| compound | system | theory | remark | result |
|---|---|---|---|---|
| 5-layer WS2 with AbA BcB AbA CaC AcA stacking | sites lettered from the bottom, anions in capitals | rev-vdW-DF2 with spin-orbit coupling | not checked against measurements | energy of the valence band top at the Gamma point measured from the vacuum level above -5.281 eV; fraction of the VBM state localized on layer 1 from the bottom 10 %; fraction of the VBM state localized on layer 2 from the bottom 42 %; fraction of the VBM state localized on layer 3 from the bottom 35 %; fraction of the VBM state localized on layer 4 from the bottom 11 %; fraction of the VBM state localized on layer 5 from the bottom 1 % |
| a parallel bilayer of WSe2 in AbA BcB stacking | at +4% biaxial strain, sites lettered from the bottom, anions in capitals | optB86b-vdW | not checked against measurements | VBM relative to the vacuum level above -5.032 eV; CBM vs. vacuum (top surface) -4.327 eV |
| 3L MoSe2/WSe2/MoSe2 (AbA BcB AbA, bottom → top) | sites lettered from the bottom, anions in capitals, strained to a common lattice | HSE06 on r2SCAN+rVV10 geometries | not checked against measurements | energy of the valence band top at the Gamma point measured from the vacuum level above -5.346 eV; fraction of the VBM state localized on layer 1 from the bottom 16 %; fraction of the VBM state localized on layer 2 from the bottom 67 %; fraction of the VBM state localized on layer 3 from the bottom 16 %; K-point conduction-band minimum (CBM) measured from the upper-surface vacuum level -3.808 eV; layer-resolved CBM weight (layer 1, numbered bottom to top) 50 % |
| Ga2S3 (monolayer, structure type α-In2Se3) | at -2% biaxial strain, relaxed from a polar start, fourfold metal below and sixfold above | LDA | not checked against measurements | VBM relative to the vacuum level above -6.763 eV; CBM vs. vacuum (top surface) -5.173 eV |
| an antiparallel bilayer of InSe in AbbA CbbC stacking | sites lettered from the bottom, anions in capitals | r2SCAN+rVV10 | not checked against measurements | valence band maximum with respect to the top-side vacuum level, at 0.15 of the Γ→K distance -5.928 eV; fraction of the VBM state localized on layer 1 from the bottom 50 %; fraction of the VBM state localized on layer 2 from the bottom 50 %; conduction band edge at Γ with respect to the vacuum level above the slab -4.421 eV; layer-resolved CBM weight (layer 1, numbered bottom to top) 50 %; layer-resolved CBM weight (layer 2, numbered bottom to top) 50 % |
| parallel-stacked bilayer GaSe in the AbbA BccB configuration | sites lettered from the bottom, anions in capitals | HSE06 on r2SCAN+rVV10 geometries | not checked against measurements | valence band maximum with respect to the top-side vacuum level, at 0.14 of the Γ→K distance -5.987 eV; fraction of the VBM state localized on layer 1 from the bottom 49 %; fraction of the VBM state localized on layer 2 from the bottom 51 %; conduction band edge at Γ with respect to the vacuum level above the slab -3.523 eV; layer-resolved CBM weight (layer 1, numbered bottom to top) 50 %; layer-resolved CBM weight (layer 2, numbered bottom to top) 50 % |
| H-MoSTe/WSe2 van der Waals bilayer (AbA BaB, upper layer ordered Te-Mo-S from the interface) | sites lettered from the bottom, anions in capitals, strained to a common lattice | rev-vdW-DF2 with spin-orbit coupling | not checked against measurements | valence band maximum with respect to the top-side vacuum level, at 0.06 of the Γ→K distance -6.145 eV; fraction of the VBM state localized on layer 1 from the bottom 2 %; fraction of the VBM state localized on layer 2 from the bottom 98 %; CBM energy at 0.56 of the distance from Γ to K, referenced to the top-surface vacuum level -5.321 eV; layer-resolved CBM weight (layer 1, numbered bottom to top) 62 %; layer-resolved CBM weight (layer 2, numbered bottom to top) 38 % |
| 5-layer stack of MoS2 in AbA BaB CbC BaB AbA stacking | sites lettered from the bottom, anions in capitals | r2SCAN+rVV10 | not checked against measurements | energy of the valence band top at the Gamma point measured from the vacuum level above -5.539 eV; fraction of the VBM state localized on layer 1 from the bottom 6 %; fraction of the VBM state localized on layer 2 from the bottom 26 %; fraction of the VBM state localized on layer 3 from the bottom 35 %; fraction of the VBM state localized on layer 4 from the bottom 26 %; fraction of the VBM state localized on layer 5 from the bottom 6 % |
| a bilayer of α-In2Se3 (fourfold side down) on α-In2Se3 (fourfold side up) in AcBbA BcCaB stacking | at -1% biaxial strain, sites lettered from the bottom, anions in capitals | HSE06 on r2SCAN+rVV10 geometries | not checked against measurements; a layer's own planes slip at some shifts, so it may keep its form only by symmetry | E_v relative to the top-surface vacuum level (maximum at k = 0.26 × ΓM from Γ) -6.889 eV; fraction of the VBM state localized on layer 1 from the bottom 15 %; fraction of the VBM state localized on layer 2 from the bottom 85 %; conduction band edge at Γ with respect to the vacuum level above the slab -5.579 eV; layer-resolved CBM weight (layer 1, numbered bottom to top) 49 %; layer-resolved CBM weight (layer 2, numbered bottom to top) 51 % |
| 5-layer stack of BN in Ab Ca Ab Ba Ac stacking | sites lettered from the bottom, anions in capitals | LDA | not checked against measurements | VBM relative to the vacuum level above -5.883 eV; CBM vs. vacuum (top surface) -1.848 eV |
| monolayer SnTe in the SnS structure | at -2% biaxial strain, relaxed from a polar start | HSE06 on r2SCAN+rVV10 geometries | not checked against measurements | valence band maximum relative to the vacuum above (at 0.83 of the way from Γ to X) -3.976 eV; CBM energy at 0.83 of the distance from Γ to Y, referenced to the top-surface vacuum level -3.231 eV |
| anti-aligned PtSe2-on-ZrS2 bilayer in the AbC BaC registry | sites lettered from the bottom, anions in capitals, strained to a common lattice | optB86b-vdW | not checked against measurements | VBM relative to the vacuum level above -5.768 eV; CBM vs. vacuum (top surface) -5.506 eV |
| 4-layer MoSe2 homostructure with AbA CaC AcA CbC interlayer registry | sites lettered from the bottom, anions in capitals | optB86b-vdW | not checked against measurements | VBM relative to the vacuum level above -5.250 eV; CBM vs. vacuum (top surface) -4.287 eV |
| single-layer GaS capped with an antiparallel SnS2 monolayer in the AbbA CbA arrangement | sites lettered from the bottom, anions in capitals, strained to a common lattice | rev-vdW-DF2 with spin-orbit coupling | not checked against measurements | valence band maximum with respect to the top-side vacuum level, at 0.24 of the Γ→K distance -6.321 eV; fraction of the VBM state localized on layer 1 from the bottom 89 %; fraction of the VBM state localized on layer 2 from the bottom 11 %; CBM at M vs. vacuum (top surface) -5.395 eV; layer-resolved CBM weight (layer 1, numbered bottom to top) 3 %; layer-resolved CBM weight (layer 2, numbered bottom to top) 97 % |
| WS2-on-WS2-on-MoS2 trilayer whose layers occupy AbA, CaC and AbA sites | sites lettered from the bottom, anions in capitals, strained to a common lattice | r2SCAN+rVV10 | not checked against measurements | energy of the valence band top at the Gamma point measured from the vacuum level above -5.453 eV; fraction of the VBM state localized on layer 1 from the bottom 15 %; fraction of the VBM state localized on layer 2 from the bottom 58 %; fraction of the VBM state localized on layer 3 from the bottom 28 %; K-point conduction-band minimum (CBM) measured from the upper-surface vacuum level -4.362 eV; layer-resolved CBM weight (layer 1, numbered bottom to top) 100 % |
| bilayer of α-In2Se3-type Ga2Se3 (fourfold side down) on α-In2Se3-type Ga2Se3 (fourfold side up) in AcBbA CbBaC stacking | sites lettered from the bottom, anions in capitals | rev-vdW-DF2 | not checked against measurements | VBM relative to the vacuum level above -6.172 eV; CBM vs. vacuum (top surface) -5.489 eV |